Simulation summary

We ran r2SCAN+U on Rb2MnF6 (rubidium hexafluoromanganate(IV)) (Fm-3m, no. 225) and found that its electron effective mass is 4.70 electron masses.

We ran r2SCAN+rVV10 on RbKNaBi (P6_3mc, no. 186) and found that its electron effective mass is 0.11 electron masses.

We ran r2SCAN+U on LaCrO4 (lanthanum chromate(V)) (I4_1/amd, no. 141) and found that its electron effective mass is 3.80 electron masses.

When Nb2MoO8 (P1, no. 1) is calculated with DFT (r2SCAN), the electron effective mass is 1.40 electron masses.